Simulation summary

formula & space group & functional & result \\
\hline
orthorhombic LaPt$_{5}$Si$_{3}$ & Cmcm & r²SCAN & mean Bader atomic volume of lanthanum 21.7 Å3; mean Bader atomic volume of platinum 20.8 Å3; mean Bader atomic volume of silicon 10.2 Å3 \\
cubic Cs$_{4}$Ag$_{3}$CaF$_{12}$ & Im$\bar{3}$m & r²SCAN & mean Bader atomic volume of cesium 31.3 Å3; mean Bader atomic volume of silver 14.6 Å3; mean Bader atomic volume of calcium 11.3 Å3; mean Bader atomic volume of fluorine 14.4 Å3 \\